| crystal | case | functional | remark | result |
|---|---|---|---|---|
| a-InZnO (In:Zn = 2:1) | O atom (bonded to 4 In at 2.04 to 2.35 Å), quenched sample no. 8, free of defects | HSE06 on r²SCAN geometries | such values missed their lab check; a learned potential made the glass | quadrupole coupling C_Q of ¹⁷O -1.99 MHz |
| amorphous phase of In-Ga-Zn-O with 3:1:2 cation stoichiometry | O atom (bonded to 2 In and 2 Zn; 3.30 Å from the defect) at an O vacancy (charge 0; the missing O was bonded to 1 In and 2 Zn; nearest metals Zn at 1.7 Å, Zn at 1.8 Å, In at 1.8 Å, In at 3.2 Å and Ga at 3.5 Å) | r2SCAN meta-GGA | such values missed their lab check; a learned potential made the glass | quadrupole coupling C_Q of ¹⁷O 2.68 MHz; field-gradient asymmetry η 0.89 |